Nb7B4C4 in Immm, r2SCAN structure, axes a < b < c by r2SCAN + Boltzmann transport with a constant mean free path (remark: this method missed its lab check; so anisotropic that a polycrystal's value can lie far from the mean) -> 295 K ordinary Hall coeff. (low field, B along a, − for electrons, + for holes) -6.86 ×10⁻¹⁰ m³/C, ordinary low-field Hall coefficient RH for B ∥ b at 295 K (negative for electrons) -7.22 ×10⁻¹⁰ m³/C, low-field ordinary RH (295 K, H ∥ c) -2.69 ×10⁻¹⁰ m³/C, directionally averaged low-field Hall coefficient R0 at T = 295 K -5.59 ×10⁻¹⁰ m³/C